[AM05] Hf2CrN [P-3m1]: net moment = 0.0 μB/atom
[SevenNet-0 (machine-learned potential)] ordered TaVGe0.5Si0.5 [P4mm, No. 99]: lowest optical phonon at the zone centre (negative if imaginary) = 76.36 cm⁻¹
[HISS] NaZnCl3 [R-3] (remark: doubtful): hole mass (harmonic mean over directions) = 1.561 m_e
[SG4] AuCu2Zn [I-4m2, No. 119]: volume = 13 Å³/atom
[PET-OMAD-S (machine-learned potential)] ordered Rb0.5K0.5CdAs [P4mm, No. 99]: volume = 28 Å³/atom
[vdW-DF-cx] ordered Ga0.2Al0.8As0.4Sb0.6 [I-4m2, No. 119] (remark: doubtful): mean electron mass = 0.19 m_e
[PBEsol+DMFT] Ti2Ge3C5 [R3m, No. 160], using the Ti2Si3C5 cell parameters: largest lasting moment of a d shell in the paramagnet = 0.052 μB, largest instantaneous moment of a d shell = 1.477 μB
[HSE06] CaBi2O6 [P-31m, No. 162], +0.5% equibiaxial strain in (0001): strain normal to the (0001) plane = -0.539 %
[rVV10] ordered In0.5Al0.5Cl3 [C2, No. 5], -0.5% equibiaxial strain in (001): volume = 25 Å³/atom
[r²SCAN] ordered Mg0.5Zn0.5La [P4/mmm, No. 123]: density of states within about 0.2 eV of the Fermi level = 0.883 states/eV per atom, mean Fermi velocity = 3.194 10⁵ m/s, Drude plasma energy (mean over directions) = 3.465 eV, Drude plasma energy (in the basal plane) = 3.207 eV, Drude plasma energy (along c) = 3.929 eV, resistivity times mean free path, ρλ (mean over directions) = 18.17 10⁻¹⁶ Ω m²
[PBEsol+DMFT] FeAl [Imma]: largest lasting moment of a d shell in the paramagnet = 1.186 μB, largest instantaneous moment of a d shell = 2.006 μB, mass enhancement of the quasiparticles = 3.192
[LAK] VAl [Cmmm, No. 65]: volume = 14 Å³/atom
[GGA-PBEsol] RbScGeBr3Cl3 [P1, No. 1] (remark: without LO-TO splitting): top optical phonon = 297 cm-1
[r²SCAN+D3(BJ)-ATM] Mg2Hf2GeO8 [C2] (remark: doubtful): mean electron mass = 0.84 m_e
[GGA-PBEsol] YScInN3 [I4mm, No. 107], +1.6% equibiaxial strain in (001): calculated band gap = 0.6 eV
[OFR2] WCoPt [Imm2], +2% uniaxial strain along [010]: volume = 14 Å³/atom